DFT results

[LAK on r²SCAN geometries] a-InGaZnO4 at a low density of 4.75 g/cm³, O atom (bonded to 1 In and 2 Zn; 2.23 Å from the defect) at an O vacancy holding one H (charge -1; as H on metal; the missing O was bonded to 1 Ga and 3 Zn; nearest metals Ga at 1.7 Å, Zn at 1.8 Å, Zn at 2.1 Å, Ga at 3.7 Å and In at 3.7 Å) (remark: such values missed their lab check; a learned potential made the glass; it may ionize in a larger cell; metals trap two of the electrons, and in HSE06 such forms are almost never as stable as charge +1): quadrupole coupling C_Q of ¹⁷O = -2.88 MHz
[DLPNO-CCSD(T)/CBS//B3LYP-D4 plus ωB97M-V/SMD solvation] the aqueous cleavage of the Si-Cl bond of SiCl(OH)2-Cl by water, 3 further explicit waters, in pure water, associative path (remark: this method missed its lab check): Gibbs energy barrier at 25 °C (largest rise from the reactants or any minimum reached first) = 38.4 kJ/mol, log10 of the Eyring rate per bond in s⁻¹ (25 °C, in pure water) = 6.1
[LC-ωPBE-D3(BJ)/SMD//B3LYP-D4] Si-Si bond cleavage in Si(OH)3-SiH3 (a cluster model of silicon) by OH⁻ in aqueous solution, 2 added explicit waters, c(etchant) = 1 mol/L, along the associative path (remark: this method missed its lab check): Gibbs energy of the product complex relative to the separated reactants (25 °C) = -111.4 kJ/mol
[PBE0-D3(BJ)/SMD//B3LYP-D4] Nb-N bond-breaking reaction in wet etching of an oxidized niobium nitride surface (modeled as the cluster NbO(OH)2-NHNbO(OH)2) by aqueous HCl, extra explicit H2O: 3, etchant: 1 mol/L, preassociated, pathway: metal binds incoming ligand first (remark: this method missed its lab check; includes the metal's uptake of water; the metal may hold too few waters; forms with a further bridge, which can be much lower, were left out): Gibbs energy of the reactant complex relative to the separated reactants (25 °C) = -63.0 kJ/mol, Gibbs energy of the first transition state relative to the separated reactants (Nb-Cl forms, 25 °C) = -39.6 kJ/mol, Gibbs energy of the intermediate relative to the separated reactants (with the bond whole and a new group other than water on the metal, 25 °C) = -68.1 kJ/mol, Gibbs energy of the product complex relative to the separated reactants (25 °C) = -110.6 kJ/mol
[DFT (r2SCAN)] polar orthorhombic (Pca2_1) ZrO2, Ce on 12.5% of cation sites, dopants filling adjacent cation planes in turn, planes normal to the polar phase's c axis, no applied stress, Zr28Ce4O64 model cell, single-domain crystal, axis convention: 1 the longest axis, 3 parallel to P on the fluorite-referenced branch (remark: not checked against measurements): piezoelectric constant e33 = -1.58 C/m², piezoelectric constant e31 = -1.76 C/m², piezoelectric constant e32 = -2.04 C/m², piezoelectric constant e15 = -0.20 C/m², piezoelectric constant e24 = 0.71 C/m²
[ωB97M-V//ωB97X-D3(BJ)] gaseous MoOS2, name: oxodisulfidomolybdenum (remark: spin-contaminated): change in the cation's energy on relaxing from the neutral's geometry (the cation is rearranged) = -1.18 eV
[DFT (r2SCAN)] cubic CdTe (space group F-43m), 90° partial dislocation of Shockley type, Burgers vector 1/6⟨112⟩, line along ⟨110⟩, glide plane (111), core structure: glide set, unreconstructed, dipole array with cores 22 Å apart (remark: not checked against measurements; the cell has little or no gap, so it may not be converged): smallest bond angle (at the Te core) = 98 degrees, largest bond angle (at the Te core) = 122 degrees
[ωB97M-V//ωB97X-D3(BJ)] pre-reactive complex for the protonolysis reaction WOF4 + HCOOH → WO(HCOO)F3 + HF in the gas phase, spin multiplicity 1 (remark: not checked against measurements): enthalpy at 298 K relative to the separated reactants = -88.1 kJ/mol